crystal, symmetry, case, functional, harmonic mean of the directional hole effective masses [m_e], strain energy [meV atom⁻¹], direction-averaged in-plane stress σ_ip (positive for tension) [GPa]
trigonal UBi₂O₆, "P3̄m1, #164", "biaxial ε_∥ = +3%, (0001) plane", PBEsol+SOC, 1.944, 17.52, 6.573